Within r2SCAN+rVV10, the (110) surface of Na2Te (Fm-3m) (ending in half a plane of Na2Te over Na2Te, from the bulk band edges) is found to have an E_vac − E_CBM of 2.23 eV.
Within DFT-HSE06, Ti on Si's site in 4H-SiC (P63mc) (remark: shallow levels aren't counted) is found to have a highest stable charge state of 0 e and a minimum stable defect charge q of -1 e.
Within DFT-HSE06, Y on Al's site next to a vacancy of Al in alpha-Al2O3 (R-3c) (remark: the host may rearrange around Y_Al–v_Al(+3); Y_Al–v_Al can rearrange into a lower defect; v_Al(+2) can rearrange into a lower defect; the host may rearrange around v_Al(+2); v_Al can rearrange into a lower defect) is found to have an Eb ((Y_Al–v_Al)³⁺ formed from Y_Al¹⁺ + v_Al²⁺, energy released on pairing) of 0.54 eV.
A native O interstitial in wolframite-type MgWO4 (P2/c, No. 13) was studied in DFT-HSE06, where its (1+/2+) charge transition level above the VBM equals 0.85 eV, its (1+/2+) charge transition level below the CBM equals 3.99 eV, its (0/1+) charge transition level above the VBM equals 1.44 eV, its (0/1+) charge transition level below the CBM equals 3.41 eV, its (2−/0) charge transition level above the VBM equals 3.46 eV and its (2−/0) charge transition level below the CBM equals 1.39 eV.
BeP2 (11-1) (C2/c, No. 15) (top layer Be3P3, then BeP5, from the bulk band edges) was studied in DFT-HSE06, where its E_vac − E_VBM equals 5.40 eV.
Within r2SCAN+rVV10 with HSE06 band edges, Se vacancy in Cu2Al2Te3Se (C2) is found to have a number of unpaired electrons (q = 0) of 0.00, a number of unpaired electrons (q = -1) of 1 and a number of unpaired electrons (q = -2) of 0.00.
A Se antisite on the O site in Y2Hf2O5Se2 (I4/mmm, No. 139) (2a site (0, 0, 0), most favorable growth conditions for the defect) was studied in r2SCAN with HSE06 band edges, where its formation energy in the 0 charge state with the Fermi level at the valence band maximum equals 1.37 eV.
CaRh2Sn2 (101) (P4/nmm, No. 129) (top layer half a plane of Ca, then RhSn) was studied in DFT-r2SCAN, where its direction-averaged surface stress (tensile positive) equals 1.5 N/m.
A native S interstitial in SrB2S4 (P2_1/c, No. 14) (in the growth regime where the defect forms most readily) was studied in r2SCAN with HSE06 band edges (remark: further charges may be stable), where its formation energy (EF = Eg/2) equals 0.78 eV.
Si vacancy diffusion in C11b WSi2 (path: the easiest that leads in all three directions) was studied in r2SCAN on a learned potential's paths, where its 3D migration barrier equals 1.33 eV.
A native S interstitial in MgZn2S3 (Imm2, No. 44) was studied in DFT-HSE06 (remark: further charges may be stable), where its (0/2+) charge transition level above the VBM equals 0.38 eV, its (0/2+) charge transition level below the CBM equals 3.32 eV, its (2−/0) charge transition level above the VBM equals 3.47 eV and its (2−/0) charge transition level below the CBM equals 0.22 eV.
Within DFT-r2SCAN, SmCu4Ag (100) (F-43m, No. 216) (top layer half a plane of Cu, then Ag) is found to have a work function φ of 4.14 eV.